Calculated properties

formation of cyclo[CH$_2$CH$_2$CH$_2$CH$_2$CH$_2$CH]* and H* from cyclo[CH$_2$CH$_2$CH$_2$CH$_2$CH$_2$CH$_2$]* on the RuAl(110) facet with Al/Ru termination
functional: harmonic transition-state theory on optB88-vdW//rev-vdW-DF2
remark: the same calculation in rev-vdW-DF2 missed its lab check on barriers
200 °C forward rate constant, log10(k/s⁻¹): 5.5
300 °C forward rate constant, log10(k/s⁻¹): 6.8
400 °C forward rate constant, log10(k/s⁻¹): 7.7
log10 of the reverse rate constant in s⁻¹ at 300 °C, per site at unit coverages: 8.9
common logarithm of the reaction probability per molecule striking the surface from the gas at 300 °C: -1.7

amorphous oxide with a metal composition of In:Ga:Zn = 2:3:1, O atom (neighbours Ga at 1.81 Å (which has 4 O), Ga at 1.86 Å (4 O); 3.0 Å from the defect) at interstitial H (charge -1; as H on metal; nearest metals In at 1.8 Å, Zn at 1.9 Å, Ga at 2.3 Å, In at 2.6 Å and In at 3.5 Å)
functional: r2SCAN ΔSCF
remark: not checked against measurements; a learned potential made the glass; usually not the lowest form at this charge; includes a lasting rearrangement of the glass; without the cell's charged background, about 0.2 eV higher per unit of positive charge
ΔE$_B$(O 1s) with respect to the pristine-film O average: -0.31 eV

wolfram (W) (space group Im-3m), foreign Mn atom on the (110) crystal face, unreconstructed, with the step along [1-11], on the vicinal (5 4 -1) surface with terraces 11.6 Å wide, one Mn per 8.2 Å of step, with Mn as an adatom on the terrace
functional: r2SCAN+rVV10 on rescaled PBEsol geometries
remark: relaxed with another moment than this method's
Mn magnetic moment: 3.9 μB

HfZrO4 (space group Pc), interstitial N, net spin 0 μB at charge -1 and 1 μB at charge -2
functional: r2SCAN meta-GGA
remark: one charge is never the lowest (negative U); such values missed their lab check
E$_{rel}$ (q = -1, from the q = -2 geometry): 2.62 eV
Huang–Rhys S of the final charge state -1 after a vertical transition at the geometry of charge state -2: 45
ħω_eff, charge state q = -1, along the -1/-2 configuration coordinate: 56 meV
ħω_eff, charge state q = -2, along the -1/-2 configuration coordinate: 42 meV

pristine TiO$_2$-terminated (001) facet of SrTiO$_3$ in its tetragonal phase, etch step CCl4(g) → CCl3 (on 2 Ti) + Cl (on 1 Ti), where the CCl3 is held only through its Cl, with no bond from its C to the surface (CCl4 breaking its C-Cl bond), 1.21 nm² cell
functional: r2SCAN+rVV10
remark: the saddle may be that of another motion
ZPE correction to E$_a$ (from the adsorbed state): -0.06 eV
zero-point correction to the apparent activation barrier, measured from the separated reactants: -0.04 eV

TiC (space group Fm-3m), N trapped at a vacancy of Ti, N next to 5 Ti, host C displaced off the lattice sites
functional: r2SCAN meta-GGA
lowest of the three local vibrational mode energies of N (host atoms fixed): 63 meV
second-lowest of the three local vibrational mode energies of N (host atoms fixed): 63 meV
ħω_max of the three N modes (fixed host): 69 meV

hydroxylated α-Al$_2$O$_3$(0001) slab carrying 15.3 bridging OH groups per square nanometer of surface, C atom (bonded to 3 H and C; one of 5 alike) of intact adsorbed Ta(OEt)5, coverage 0.73 per nm²
functional: PBEsol ΔSCF on r2SCAN+rVV10 geometries
remark: its lab check passed, but had no case like this
C 1s core-level binding energy (CLBE, from the surface's pre-adsorption vacuum level, aligned to one measured peak): 289.45 eV

dehydrated amorphous SiO$_2$ surface exposing strained silicon atoms and bearing 1.4 free OH groups per square nanometer, C atom (in C5HF6O2; bonded to O and 2 C; one of 2 alike) of reacted hexafluoroacetylacetone (enol) (split into C5HF6O2 (on Si) and H (on O)), coverage 0.69 per nm²
functional: PBEsol ΔSCF on r2SCAN+rVV10 geometries
remark: not checked against measurements; one small patch, and a learned potential made the glass; the surface is metastable, as it has a lower form; other products may be lower
core-level C 1s binding-energy shift (relative to C bonded to O and 2 C in gaseous Hhfac, a mean over 2 such atoms): -0.66 eV

amorphous InGaO_x (In/Ga = 1/5), O atom (bonded to 1 In and 2 Ga; 3.41 Å from the defect) at interstitial H (charge +1; as a hydroxyl; nearest metals Ga at 2.3 Å, Ga at 2.5 Å, Ga at 2.6 Å, Ga at 3.0 Å and Ga at 3.2 Å)
functional: r2SCAN meta-GGA
remark: such values missed their lab check; a learned potential made the glass
NQCC C_Q for ¹⁷O: 4.13 MHz
η (EFG): 0.88

B diffusion along the coincidence interface of Ru(0001) with N-terminated TiN(111), matched at 16:13 surface cells, rotated by 13.9°, TiN strained by 0.3% and 0.3%
functional: DFT (PBEsol)
remark: the same calculation in r2SCAN missed its lab check; an idealized interface
diffusion barrier of interstitial B along [2-1-10]: 1.96 eV
diffusion barrier of interstitial B along [01-10]: 1.96 eV

Be-doped SiGe (F-43m, 3.7×10²⁰ cm⁻³, 1.56% of Si sites substituted), ordered alloy, periodic array of neutral dopants, at the undoped r2SCAN lattice, no spin-orbit coupling
functional: LAK on r2SCAN geometries
remark: not checked against measurements
root-mean-square matrix element for hole scattering by dopants, multiplied by the cell volume, at wavevector transfer 0.49 Å⁻¹ and 0.26 eV from the band edge: 73 eV Å³

Nb on Te's site in free-standing monolayer 2H-MoTe2
functional: HSE06 hybrid DFT
remark: a lower bound, as the guest's own compounds aren't counted; not checked against measurements
formation energy of the neutral defect, Mo-rich, relative to body-centred cubic Nb: 2.60 eV
formation energy of the neutral defect, Te-rich, relative to body-centred cubic Nb: 3.10 eV

indium gallium zinc oxide (InGaZnO$_4$) (space group P2/m), Mg$_\text{Zn}$–W$_\text{In}$ complex, Ga and Zn ordered in rows, charge +2, spin 1/2, on the In site with 6 O at a mean 2.19 Å, about C1 symmetry, nucleus: W with 6 O at 1.92 to 2.04 Å, part of the defect and with the most spin
functional: DD-PBE0 on HSE06 geometries
remark: sensitive to the k-mesh
site spin magnetisation (Voronoi-cell integration): 0.761 electrons

amorphous InGaO_x (In/Ga = 2/1), O atom (bonded to 1 In and 2 Ga; 3.05 Å from the defect) at interstitial H (charge -1; as a hydroxyl; nearest metals In at 2.5 Å, In at 2.7 Å, In at 2.7 Å, In at 2.7 Å and In at 2.8 Å)
functional: HSE06 on r2SCAN geometries
remark: such values missed their lab check; a learned potential made the glass; metals trap two of the electrons, and in HSE06 such forms are almost never as stable as charge +1; includes a lasting rearrangement of the glass
NQCC C_Q for ¹⁷O: 5.21 MHz

Si(100)-(2×1) slab with one NH$_2$ at the same end of every dimer in a row and one H at the opposite end, C atom (in CHF2; bonded to H and 2 F, and to N of the surface) of reacted CF2 (turned into CHF2 (with H from the slab, on N)), coverage 0.85 per nm²
functional: PBEsol ΔSCF on r2SCAN+rVV10 geometries
remark: not checked against measurements; other products may be lower; less sure, as electrons probably drifted into a level that the hole pulls down
C 1s BE shift from C with 2 bonded F neighbors in CF$_2$ vapor: -3.83 eV

titanium mononitride (TiN) (space group Fm-3m), Rh$_\text{N}$ defect, rich limits set by the pure elements or spontaneous vacancies, ignoring other compounds
functional: PBEsol on r2SCAN geometries
remark: not checked against measurements
Rh impurity formation energy in the Ti-rich limit, referenced to bulk Rh: 4.24 eV
Rh impurity formation energy in the N-rich limit, referenced to bulk Rh: 6.77 eV